[DFT-r2SCAN] ordered InAs0.8Sb0.2 (I-4), applied [001]–[110] shear of +2.4% (remark: doubtful: the gap is so narrow that the bands may be crossed or inverted): calculated direct gap Eg,dir = 0.044 eV
[HSE12s] HgAg2SiS2Se2 (Fmm2): calculated direct gap Eg,dir = 1.431 eV
[HISS] PtLi2Cs2O4 (C2/m): calculated direct gap Eg,dir = 3.538 eV
[DFT (LDA)] GaAuMg2Se4 (I-42m), under an applied pressure of 8 GPa: calculated direct gap Eg,dir = 1.129 eV
[DFT-HSE06] Ga3Os (P42/mnm), -1.2% (001) biaxial strain: calculated direct gap Eg,dir = 1.504 eV
[DFT-PBEsol] ordered Sr0.5Ca0.5O (P4/mmm): calculated direct gap Eg,dir = 3.240 eV
[PBEsol0] PtN2O2 (R-3m), +4.5% (0001) biaxial strain: calculated direct gap Eg,dir = 4.126 eV
[DFT-HSE06] ordered In0.25Al0.75N (P3m1), +1.6% (0001) biaxial strain: calculated direct gap Eg,dir = 2.678 eV
[DFT-HSE06] Ba4AsBiO (I4mm), on the lattice of Ba4SbBiO: calculated direct gap Eg,dir = 1.223 eV
[DFT-PBEsol] AlGaScN3 (P3m1), +1.5% (0001) biaxial strain: calculated direct gap Eg,dir = 2.133 eV
[DFT-HSE06] SrAg2S2 (P-3m1): calculated direct gap Eg,dir = 1.871 eV
[DFT-HSE06] CdHg2ZnS4 (Cm), -1.5% uniaxial strain along [100], other dimensions held: calculated direct gap Eg,dir = 1.377 eV, strain energy = 1.806 meV atom⁻¹, uniaxial stress σ (positive in tension) = -1.601 GPa